First-principles data

Q: What does LAK on r²SCAN geometries give for an O atom (neighbours In at 2.11 Å (which has 6 O), In at 2.11 Å (5 O), In at 2.15 Å (6 O); 2.52 Å from the defect) at an O vacancy holding one H (charge -1; as H on metal; the missing O was bonded to 2 In and 2 Zn; nearest metals Zn at 1.8 Å, Zn at 2.0 Å, In at 2.1 Å, In at 2.6 Å and Zn at 3.8 Å) in non-crystalline InGaZnO4 (remark: such values missed their lab check; a learned potential made the glass; it may ionize in a larger cell; metals trap two of the electrons, and in HSE06 such forms are almost never as stable as charge +1)?
A: The nuclear quadrupole coupling constant C_Q of ¹⁷O is 5.05 MHz and the asymmetry parameter of the nuclear quadrupole interaction is 0.14.

Task: estimate the PBEsol on HSE06 geometries result for Zn substituting for Sn adjacent to Zn substituting for Sn in rutile stannic oxide (P42/mnm, tetragonal) (charge -3, spin 1/2, about Cs symmetry, nucleus: Zn with 6 O at 2.05 to 2.21 Å, part of the defect, 2.21 Å from the atom with the most spin) (remark: a mean over unlike nuclei or directions; another electronic state than HSE06's; the isotropic part lacks core polarization).
Answer: a_iso(⁶⁷Zn) -15.2 MHz and b(⁶⁷Zn) (hyperfine convention A∥ = a + 2b) -1.85 MHz

Q: What does PBEsol on r²SCAN geometries give for iron interstitial in hydrogenated silicon nitride glass (SiN:H), 20 at.% hydrogen (E_F = (E_VBM + E_CBM)/2) (remark: not checked against measurements; the glass is a bond-switching model; no lower charge was tried; this method may prefer other sites)?
A: The energetically favored charge state is -1 e.

Task: estimate the DD-RSH-CAM result for an Ag interstitial in rhombohedral BTO (R3m, rhombohedral) (remark: a lower state may be missing; less sure for a partly filled d or f shell; this method missed its lab check).
Answer: triple donor level (2+/3+) above E_v 1.90 eV, triple donor level (2+/3+) below E_c 3.29 eV, double donor level (+/2+) above E_v 2.43 eV and double donor level (+/2+) below E_c 2.76 eV

Q: What does r²SCAN with semicore states give for a Zn atom (bonded to 4 O at 1.98 to 2.05 Å) in amorphous 5:1:3 indium-gallium-zinc oxide (undefected host, quenched structure no. 5) (remark: such values missed their lab check; a learned potential made the glass; the sign means little, as η is near 1)?
A: The ⁶⁷Zn NQCC (C_Q) is 16.8 MHz.

Task: estimate the all-electron r²SCAN ΔSCF on r²SCAN+rVV10 geometries result for a Br atom (bonded to Sb; one of 3 alike) of gaseous antimony tribromide (SbBr3) (free molecule) (remark: its lab check passed, but lacked some of these elements).
Answer: Br 3d5/2 BE shift (reference: Br attached to H in HBr vapor) -1.47 eV

Q: What does rev-vdW-DF2 give for the reaction NH3* + Br* → NH2* + HBr* on Mo(321) precovered with 6.3 Br per nm² (1.11 nm² of surface per periodic cell) (remark: this method missed its lab check on clean surfaces' barriers)?
A: The reverse barrier referenced to the products adsorbed separately is 0.42 eV.

Q: What does ωB97M-V/C-PCM//B3LYP-D4 give for HF2⁻ attack on a Hf(OH)F2-OHf(OH)3 cluster representing HfO2 with Hf–O bond rupture in aqueous medium (3 additional explicit H₂O, etchant at 1 mol L⁻¹, path starting with binding of the new group at the metal center) (remark: this method missed its lab check; includes the metal's uptake of water; the metal may hold too few waters; forms with a further bridge, which can be much lower, were left out)?
A: The Gibbs energy change ΔG for forming the prereaction complex from the separated reactants at 25 °C is -129.7 kJ/mol, the ΔG_TS1 referenced to the separate reactants (Hf–F bond making and H transfer, T = 25 °C) is -133.9 kJ/mol, the Gibbs free energy of the first intermediate (bond intact, new non-water ligand on the metal) relative to the separated reactants at 25 °C is -224.6 kJ/mol, the ΔG‡ of TS2 (Hf–F bond making with H transfer, 25 °C) measured from the separated reactants is -192.0 kJ/mol, the ΔG(IM2) relative to isolated reactants (bond unbroken, new metal-bound group other than H₂O, T = 25 °C) is -270.7 kJ/mol and the TS3 free energy vs. free reactants (Hf-O bond rupture, 25 °C) is -211.2 kJ/mol.

Task: estimate the HISS result for a vacant O site with 2 N occupying 2 adjacent O sites, near the amorphous Al2O3/amorphous SiO2 interface (0.6 Å into the a-Al2O3 from interface 1) (remark: one site in one model; the glass itself may hold the carrier; includes a wider rearrangement of the stack; the same calculation in HSE06 missed its lab check).
Answer: thermodynamic transition level ε(-1/-2) relative to the valence band maximum of amorphous Al2O3 6.10 eV

Task: estimate the harmonic transition-state theory on r²SCAN+rVV10//rev-vdW-DF2 result for the reaction NiCl2* + H* → NiCl* + HCl* on Ni-terminated δ-Ni2Si(100) (axes b < a < c) precovered with 11.5 H per nm² (1.05 nm² of surface per periodic cell) (remark: the same calculation in rev-vdW-DF2 missed its lab check on clean surfaces' barriers; the layer rearranges into a higher form than its reference, and a lower one may exist; the path's real top is probably higher; only an estimate, as no saddle converged).
Answer: lg(k_f/s⁻¹) at 200 °C, site-normalised, unit coverages 6.5, lg(k_f/s⁻¹) at 300 °C, site-normalised, unit coverages 7.7 and lg(k_f/s⁻¹) at 400 °C, site-normalised, unit coverages 8.5

Task: estimate the RPBE//rev-vdW-DF2 result for the reaction AlH(CH3)2Cl* → AlH(CH3)Cl* + CH3* on Al/Cu-terminated η2-CuAl(001) (axes b < c < a) (remark: this method puts whole depositions too far uphill).
Answer: surface reaction energy ΔE, each adsorbate in its own cell -0.28 eV

Q: What does HISS + transition-state theory with r²SCAN prefactors give for interstitial hydrogen in amorphous indium tin oxide (In:Sn = 9:1) (153-atom model no. 2) (remark: a learned potential made the glass; the activation energy is too high, to judge by measurements on In-Ga-Zn oxides)?
A: The base-10 logarithm of the defect diffusivity in cm²/s at 100 °C in the +1 charge state is -16.0, the base-10 logarithm of the defect diffusivity in cm²/s at 200 °C in the +1 charge state is -12.9, the base-10 logarithm of the defect diffusivity in cm²/s at 300 °C in the +1 charge state is -11.0 and the base-10 logarithm of the defect diffusivity in cm²/s at 400 °C in the +1 charge state is -9.6.